Calculated properties

| crystal | functional | E$_{triplet}$ − E$_{GS}$ [eV] |
|---|---|---|
| hBN with C on B(-2,0) B(0,0) B(0,1) N(-1,-1) N(0,-1) N(0,0) | ΔSCF with r2SCAN | 1.04 |